Calculated properties

Crystal; Symmetry; Case; Method; Result; experimental value
ZnCu2SiTe3S; P1; -; r2SCAN; "mass density 5.45 g/cm^3; formation energy ΔEcp relative to the most competing phases 45 meV atom⁻¹; cohesive energy Ec 3.27 eV per atom"; -
Ruddlesden-Popper Fe2Sr3O6; -; -; r2SCAN+U; mass density 5.14 g/cm^3; -
Mg2ZnSe2S; Cmc21; -; r2SCAN; "mass density 3.54 g/cm^3; formation energy ΔEcp relative to the most competing phases 29 meV atom⁻¹; cohesive energy Ec 3.45 eV per atom"; -
CuZr4P; P4/mcc; -; r2SCAN; "mass density 6.74 g/cm^3; formation energy ΔEcp relative to the most competing phases 66 meV atom⁻¹; cohesive energy Ec 5.62 eV per atom; total density of states (TDOS) at EF 0.81 per eV per atom"; -
In2MnF6; Imma; -; r2SCAN+U; "mass density 3.93 g/cm^3; formation energy ΔEcp relative to the most competing phases 41 meV atom⁻¹"; -
lithium niobate-type magnesium titanium trioxide; -; -; r2SCAN; "mass density 3.92 g/cm^3; formation energy ΔEcp relative to the most competing phases 21 meV atom⁻¹; cohesive energy Ec 6.20 eV per atom"; MgTiO3 (geikielite, R-3): density 3.895 g/cm³ (299 K, X-ray cell volume)
Bi3Au3Ba; Pmmn; -; PBEsol; "mass density 11.91 g/cm^3; formation energy ΔEcp relative to the most competing phases 41 meV atom⁻¹; total density of states (TDOS) at EF 0.42 per eV per atom"; -
Cu3PSe4; Pmn21; -; r2SCAN+rVV10; "mass density 5.55 g/cm^3; formation energy ΔEcp relative to the most competing phases -20 meV atom⁻¹; cohesive energy Ec 3.54 eV per atom"; -
ZrTi4C5; R-3m; no spin; r2SCAN; "mass density 5.30 g/cm^3; cohesive energy Ec 7.19 eV per atom; total density of states (TDOS) at EF 0.131 per eV per atom"; -
Sc2SiTe; I4_1/amd; -; r2SCAN; "mass density 4.39 g/cm^3; formation energy ΔEcp relative to the most competing phases 102 meV atom⁻¹; cohesive energy Ec 4.76 eV per atom; total density of states (TDOS) at EF 0.15 per eV per atom"; -
Nb3LaSr3O12; R3; -; r2SCAN+rVV10; "mass density 5.78 g/cm^3; formation energy ΔEcp relative to the most competing phases 2 meV atom⁻¹; cohesive energy Ec 6.74 eV per atom"; -
IrMnSi; Pnma; -; r2SCAN; "mass density 10.71 g/cm^3; formation energy ΔEcp relative to the most competing phases -122 meV atom⁻¹; cohesive energy Ec 5.72 eV per atom; total density of states (TDOS) at EF 0.05 per eV per atom"; -
vanadium(II) oxide; Pmmn; -; r2SCAN+U; "mass density 5.55 g/cm^3; formation energy ΔEcp relative to the most competing phases -2 meV atom⁻¹"; VO (Fm-3m): density 5.758 g/cm³
In4YLi3; R-3m; -; r2SCAN+rVV10; "mass density 5.61 g/cm^3; formation energy ΔEcp relative to the most competing phases 53 meV atom⁻¹; cohesive energy Ec 2.88 eV per atom; total density of states (TDOS) at EF 0.38 per eV per atom"; -
Al4Mo3Si2; C2; -; r2SCAN; "mass density 5.75 g/cm^3; formation energy ΔEcp relative to the most competing phases 69 meV atom⁻¹; cohesive energy Ec 4.84 eV per atom; total density of states (TDOS) at EF 0.49 per eV per atom"; -
knebelite (FeMnSiO4); -; -; r2SCAN+U; "mass density 4.27 g/cm^3; formation energy ΔEcp relative to the most competing phases 8 meV atom⁻¹"; density 4.249 g/cm³ (olivine, 298 K, X-ray diffraction)